Simulation summary

monoclinic yttrium scandium aluminum nitride (YSc$_{4}$Al$_{3}$N$_{8}$) [Pm] by SevenNet-l3i5 (machine-learned potential) → formation energy -1.51 eV per atom
ScVAlAs [Pmn21] by GGA-PBE (remark: doubtful: it includes the strain energy of another functional's geometry) → formation energy -0.44 eV per atom
Hf3Mo2WN6 [P-62m] by MACE-MPA-0 (machine-learned potential) (remark: doubtful: it relaxed to a cell whose proportions differ from the given one's by over 8%) → formation energy -0.90 eV per atom
trigonal GaInAsSb [P3m1] by GGA-PBE (remark: doubtful: it includes the strain energy of another functional's geometry) → formation energy -0.19 eV per atom